compound	space group	case	functional	remark	isotropic ¹⁷O HFCC [MHz]	anisotropic ¹⁷O hyperfine coupling constant b (A∥ = a + 2b) [MHz]	¹⁷O CQ [MHz]	asymmetry parameter η	integrated spin magnetization in the atom's Voronoi volume [electrons]	s contribution to the site's PAW-sphere spin magnetisation [electrons]
low quartz (silicon dioxide)	-	nearest-neighbor Ga(Si)–Hᵢ pair, charge +1, spin 1/2, about C1 symmetry, nucleus: O with 2 Si at 1.59 to 1.64 Å, 2.53 Å from the atom with the most spin	HSE06	HSE06, which gave the structure, may spread the hole too far	-13.0	-14.8	-4.76	0.41	0.081	0.002
monoclinic hafnium dioxide	P2₁/c	Niᵢ, charge +3, spin 1/2, about C1 symmetry, nucleus: O with 4 Hf at 2.15 to 2.27 Å, 2.62 Å from the atom with the most spin	HSE06	-	-15.8	-8.83	-1.88	0.85	0.048	0.002
alpha-aluminium oxide	-	nearest-neighbor Mg(Al)–V(O) pair, charge 0, spin 1/2, about C1 symmetry, nucleus: O with 4 Al at 1.88 to 1.96 Å, 4.2 Å from the atom with the most spin	HSE06	-	-28.0	-4.87	2.74	0.34	0.039	0.003